Crystal	Space group	System	Functional	Remark	Result
bare Pt(111)	-	one impact of a neutral 14.3 eV Xe atom, incident at 45° from the normal, on a line that passes 1.08 Å from Pt at the top and 1.87 Å from Pt at the top, slab at 0 K, depths below the host's highest atom, negative above it	r2SCAN molecular dynamics	one trajectory, not a mean	distance from the projectile to its nearest atom (at 1.3 fs) 4.45 Å; distance from the projectile to its nearest atom (at 16.5 fs) 3.86 Å; distance from the projectile to its nearest atom (at 30.6 fs) 3.35 Å; distance from the projectile to its nearest atom (at 44.8 fs) 2.90 Å; distance from the projectile to its nearest atom (at 59 fs) 2.55 Å; distance from the projectile to its nearest atom (at 73.9 fs) 2.38 Å
gas-phase reaction Zr(MeCp)(NMe2)3 → Zr(MeCp)H(NMe2)2 + MeN=CH2	-	-	CCSD(T)//PBE0-D3(BJ)	not checked against measurements	reaction enthalpy at 298 K 176.8 kJ/mol
substitutional N on the O site in amorphous In-Ga-O (In:Ga = 2:1)	-	averaged over 5 sites where the replaced O was coordinated by 2 In and 1 Ga	HSE06	a learned potential made the glass; not checked against measurements, and a related check on crystals missed; a single hole may be bound too weakly	transition level below conduction band (+1/0) 0.74 eV; transition level below conduction band (0/-1) 0.33 eV; transition level above valence band (+1/0) 1.78 eV; transition level above valence band (0/-1) 2.19 eV
a-SiN:H with 20 at.% H (Si44N62H26 model)	-	one N2 molecule, at the bottleneck of one simulation cell, in a ring of 6 Si and 6 N, centered 1.52 Å from the nearest atom of the unperturbed glass, shortest contact N–H 2.03 Å	rev-vdW-DF2 on r2SCAN+rVV10 geometries	not checked against measurements; the glass is a bond-switching model; for the intact gas, which may also react with the glass	barrier to permeation (highest point of the easiest path through the glass, relative to the free gas) 3.18 eV; barrier to diffusion (highest point of the easiest path through the glass, relative to the lowest site) 2.77 eV
cluster of 4 Mo atoms on the bare NiAl(110) surface	-	without surface reaction	RPBE	the same calculation in r2SCAN+rVV10 missed its lab check	energy of the heaped or upright form less the flat-lying form 1.44 eV
S at the Σ9 symmetric tilt grain boundary with [1-10] tilt axis and (114) habit plane in fcc Cu	-	area per solute atom of 1.08 nm²	r²SCAN	this method missed its lab check	segregation energy from a substitutional site in bulk Cu (negative if bound) (most stable site) -0.51 eV
SiO2(101) (α-cristobalite, single SiOH: 4.9 nm⁻²)	-	Br atom (bonded to Ti; one of 4 alike) of intact adsorbed TiBr4, coverage 0.61 × 10¹⁴ cm⁻²	HSE06 ΔSCF on r2SCAN+rVV10 geometries	not checked against measurements	core-level Br 3d5/2 binding-energy shift (relative to Br bonded to Ti in gaseous TiBr4) -1.13 eV
wet-etch step in which aqueous HF and H3O⁺ together break the Si-N bond of SiH2(NH2)-NHSiH3 (a cluster representing high-hydrogen-content nitride or polysilazane)	-	3 more waters included explicitly, 1 mol dm⁻³ etchant with its components already associated, proceeds associatively, not by the lowest path found	r2SCAN-D4/SMD//B3LYP-D4	this method missed its lab check; rough, as a constrained structure stands in for a saddle; ωB97M-V's Si-N barriers are far below those from measured etch rates	Gibbs energy barrier at 25 °C (largest rise from the reactants or any minimum reached first) 16.0 kJ/mol
the reaction Ru(dmbd)(CO)3* → Ru(CH3C(CH)C(CH2)CH3)(CO)3* + H* on Ru(0001) precovered with 7.5 H per nm²	-	1.59 nm² cell, dmbd: 2,3-dimethylbutadiene	RPBE//rev-vdW-DF2	DFT didn't follow the whole path	energy of the transition state relative to the gas-phase reactant 0.19 eV; energy of the transition state less that on the clean surface, both relative to the gas 0.54 eV
low-density a-InGaZnO4 model with ρ = 5.24 g·cm⁻³	-	O atom (bonded to 2 In and 1 Ga; to 2 In, 1 Ga and 1 Zn without the defect; 3.73 Å from the defect) at interstitial H (charge +1; as a hydroxyl; nearest metals In at 2.8 Å, Zn at 2.9 Å, In at 3.0 Å, Zn at 3.0 Å and In at 3.1 Å)	LAK on r2SCAN geometries	such values missed their lab check; a learned potential made the glass; includes a lasting rearrangement of the glass	quadrupole coupling C_Q of ¹⁷O 4.84 MHz
gaseous Ti(C5Me5)⁺	-	triplet, cation of: (pentamethylcyclopentadienyl)titanium	B2GP-PLYP-D3(BJ)//ωB97X-D3(BJ)	the singlet is spin-contaminated, so the true gap is probably about twice this	electronic energy of the singlet relative to the triplet 0.38 eV
Ti2N	P42/mnm, #136	Ag impurity, rich limits from the elemental reference phases or the onset of spontaneous vacancy formation, neglecting secondary compound phases	RPBE on r2SCAN geometries	not checked against measurements	equilibrium activation energy of diffusion as an interstitial, from its most stable site (Ti-rich) 1.82 eV; equilibrium activation energy of diffusion as an interstitial, from its most stable site (N-rich) 3.60 eV
3C-SiC:P (F-43m, 0.926% of C sites, [P] = 4.5×10²⁰ cm⁻³)	-	periodic dopants in the neutral charge state, lattice vectors of the r2SCAN-relaxed undoped host, spin-orbit effects omitted	r²SCAN	not checked against measurements	Fermi level above the conduction band edge (undoped host with as many electrons in rigid bands) 0.305 eV; density of states at the Fermi level (undoped host with as many electrons in rigid bands) 2.3e+21 per eV per cm³
GaAs	F-43m, #216	As PKA, 14.3 eV PKA bonded to 4 Ga, 144-atom supercell, 0 K, recoil along [0.75 0.4 1], 54° from the direction to a bonded neighbor, impact parameter 1.3 Å relative to the As atom 3.8 Å ahead, single trajectory	HSE06 on r2SCAN geometries	not checked against measurements	potential energy over the perfect crystal's (at the trajectory's highest frame) 12.58 eV
4H-SiC	P63mc, #186	silicon self-interstitial, 4H polytype, charge 0, Cs symmetry, local vibrational mode: the 2nd highest of 4 found about its light atoms, mainly a stretch of Si-Si, in a phonon gap	HSE06 at r2SCAN's lattice	its lab check passed, but had no case like this; further local modes may be missing	harmonic wavenumber 717 cm-1
InN	-	phosphorus atom occupying a nitrogen lattice site, isotropic average, with 1e20 neutral defects per cm³	PBEsol (partly with r2SCAN force constants) + T-matrix and Boltzmann transport	the same calculation in r2SCAN missed its lab check; the host's gap nearly or wholly closes in this functional	lattice thermal conductivity at 300 K (free paths limited by boundaries to 20 nm) 9.83 W/(m K); lattice thermal conductivity at 300 K (free paths limited by boundaries to 100 nm) 22.1 W/(m K); lattice thermal conductivity at 300 K (free paths limited by boundaries to 1000 nm) 42.5 W/(m K)
amorphous phase of In-Ga-Zn-O with 2:1:3 cation stoichiometry	-	O atom (bonded to 3 In and 1 Zn; 2.73 Å from the defect) at an O vacancy holding one H (charge -1; as H on metal; the missing O was bonded to 2 In and 1 Zn; nearest metals Zn at 1.8 Å, In at 2.1 Å, In at 2.3 Å, In at 3.3 Å and In at 3.4 Å)	r²SCAN	not checked against measurements; a learned potential made the glass; metals trap two of the electrons, and in HSE06 such forms are almost never as stable as charge +1; includes a lasting rearrangement of the glass; without the cell's charged background, about 0.2 eV higher per unit of positive charge; with the core hole its sign may differ	initial-state O 1s binding-energy shift (relative to its element's mean in the defect-free film) 0.00 eV; initial-state O 1s binding-energy shift (relative to the same atom without the defect) 0.20 eV
the reaction NH2* → NH* + H* on Ir(111) precovered with 7.8 NH per nm²	-	1.03 nm² cell	harmonic transition-state theory on rev-vdW-DF2	this method missed its lab check on clean surfaces' barriers; the barrier may be far too high, as the path may not begin at the reactant's lowest pose; the layer rearranges into a higher form than its reference, and a lower one may exist; the barrier may be too low, as DFT didn't follow the whole path	log10 of the forward rate constant in s⁻¹ (200 °C) -3.9; log10 of the forward rate constant in s⁻¹ (300 °C) -1.0; log10 of the forward rate constant in s⁻¹ (400 °C) 1.0; log10 of the backward rate constant in s⁻¹ (300 °C, per site at unit coverages) 2.4
aqueous conversion of [Ce(C3H2O4)(H2O)8]⁺ (capped square antiprismatic, doublet, ligand bound by 1 carboxyl O) to [Ce(C3H2O4)(H2O)5]⁺ (capped trigonal prismatic, doublet, ligand bound by 2 carboxyl O)	-	balanced by liquid water; ligand, in any protonation state: malonate	ωB97M-V/SMD//B3LYP-D4 with 12 explicit outer waters and a learned potential's vibrations	not checked against measurements; unsure by about 10 kJ/mol	standard Gibbs energy change at 25 °C 7.0 kJ/mol
bare Si0.75Ge0.25(001)-2×1 surface, epitaxially strained to silicon (−1.0%)	-	reaction Al (adatom) + Si (top layer) → Al (top layer) + Si (adatom) (an adatom's exchange into the top layer), 2.36 nm² slab cell	HSE06-D3(BJ)//r2SCAN+rVV10	not checked against measurements; one random arrangement of the alloy	activation barrier 1.25 eV; reverse barrier 1.02 eV
180° polarization domain wall on (31-40) in wurtzite-structure CuI	-	at -3% biaxial strain transverse to the polar axis, IDB* domain wall, kink-to-kink distance 3½ cells, step carried by the kinks already present	PBEsol	not checked against measurements	change in polarization across the wall 58.6 μC/cm²
wurtzite GaN	P63mc	Fe migration by the interstitial mechanism, path: the lowest for long-range travel within one plane, charge +2	r²SCAN	not checked against measurements	migration barrier 0.98 eV; migration volume (positive if pressure raises the barrier) 2.7 Å³
Si(111) with a single hydrogen atom chemisorbed on each first-layer silicon atom	-	etch step (*Si)2Si(OH)2 + H2O(g) → (*Si)Si(OH)3 + *SiH (H2O breaking the Si-Si back bond; once the site has reacted with 1 H2O), periodic slab with a lateral area of 1.15 nm²	r2SCAN+rVV10	-	zero-point correction to the activation barrier (from the adsorbed state) -0.05 eV; zero-point correction to the transition-state energy (relative to the separated reactants) 0.05 eV; zero-point correction to the adsorption energy before reaction 0.1 eV; zero-point correction to the reaction energy (from the separated reactants to the product) 0.01 eV
amorphous HfO2 with 6.7×10¹⁴ F atoms/cm²	-	reaction Hf* + 4 F* + SiCl4(g) → Hf vacancy + HfF3Cl(g) + SiFCl3(g) at a top Hf atom (originally bonded to 5 F and 1 O), lateral cell area of 1.19 nm²	rev-vdW-DF2//r2SCAN+rVV10	r2SCAN+rVV10 missed its lab check on which materials etch; one patch of a glass that a learned potential made; the surface is metastable, as it has a lower form	overall reaction energy per atom removed 3.13 eV
gas-phase dissociative ionization e⁻ + MeCHO → CH3CO + H⁺ + 2 e⁻	-	parent molecule: acetaldehyde	ωB97M-V//ωB97X-D3(BJ)	-	thermochemical threshold energy at 0 K 17.21 eV
bare W(110) surface	-	reaction HfCl4 → HfCl3* + Cl* at a full inhibitor layer of benzaldehyde (bound by benzaldehyde → C7H5O* + ½ H2; 2.0 per nm²), lateral cell area: 1.48 nm²	r2SCAN+rVV10	not checked against measurements; the inhibitors move aside, over an unknown barrier	reaction energy (from the separated reactants to the adsorbed products) -1.67 eV
amorphous indium-zinc oxide (1:1 In:Zn)	-	metal with a share of the trapped electrons at interstitial H (charge -1; with two electrons trapped on metals)	LAK ΔSCF on r2SCAN geometries	not checked against measurements; a learned potential made the glass; without the cell's charged background, about 0.2 eV higher per unit of positive charge; some sites may ionize in a larger cell; most sites include a lasting rearrangement of the glass; most sites are probably less stable than at charge +1	core-level Zn 2p binding-energy shift (relative to its element's mean in the defect-free film, mean over 6 sites where that is Zn) -0.08 eV; core-level Zn 2p binding-energy shift (relative to its element's mean in the defect-free film, lowest of 6 sites where that is Zn) -0.47 eV; core-level Zn 2p binding-energy shift (relative to its element's mean in the defect-free film, highest of 6 sites where that is Zn) 0.17 eV
model native oxide of W: a-WO3, 4.1 OH nm⁻²	-	HfI4 adsorbed, lateral cell area: 1.46 nm²	transition-state theory on rev-vdW-DF2//r2SCAN+rVV10	not checked against measurements; one patch of a glass that a learned potential made	Arrhenius activation energy of molecular desorption (250 °C) 0.96 eV; log10 of the rate constant of molecular desorption in s⁻¹ (150 °C) 6.3; log10 of the rate constant of molecular desorption in s⁻¹ (250 °C) 8.5; log10 of the rate constant of molecular desorption in s⁻¹ (350 °C) 10.0; log10 of the rate constant of molecular desorption in s⁻¹ (450 °C) 11.0
an antiparallel bilayer of PtSe2 on SnS2 in AbC BaC stacking	-	sites lettered from the bottom, anions in capitals, strained to a common lattice	rev-vdW-DF2	not checked against measurements	valence band maximum relative to the vacuum above -5.847 eV; conduction band minimum relative to the vacuum above -5.637 eV
adlayer of MoCp on Si-terminated hexagonal MoSi2(10-11)	-	simulation cell of 1.07 nm² in the surface plane	r2SCAN+rVV10//rev-vdW-DF2	not checked against measurements; the surface itself rearranges; may be far too high, as forms that rebuild the surface were set aside	mean formation energy per adsorbate (5.6 per nm², against Mo(s), CH4(g) and H2(g)) 6.36 eV
amorphous phase of In-Ga-Zn-O with 2:2:1 cation stoichiometry	-	O atom (of a hydroxyl; neighbours Ga at 1.89 Å (which has 4 O), In at 2.17 Å (6 O); H at 0.994 Å; 0.99 Å from the defect) at interstitial H (charge +1; as a hydroxyl; nearest metals Ga at 2.4 Å, In at 2.5 Å, Ga at 2.7 Å, Ga at 2.8 Å and In at 3.2 Å), spectral broadening 1 eV, measured ZnO peak used as the energy calibration standard	LAK with a full core hole on r2SCAN geometries	such values missed their lab check; a learned potential made the glass	onset of the O K-edge absorption (where the cross-section reaches 0.25 Mb) 533.52 eV; centroid of the O K-edge absorption (over 528 to 548 eV) 539.65 eV; peak energy of the O K-edge absorption (1st of 2 peaks) 536.8 eV; peak energy of the O K-edge absorption (2nd of 2 peaks) 539.4 eV
the gas-phase reaction Ca(acac)2 → Ca(acac) + acac	-	acac: acetylacetonato	PBE0-D3(BJ)	-	Ca-O distance to the leaving ligand in the reactant 2.220 Å; total Wiberg-Mayer bond order to the leaving ligand 0.33; Bader charge on the leaving ligand in the reactant -0.83 e; electronic dissociation energy to unrelaxed fragments 566 kJ/mol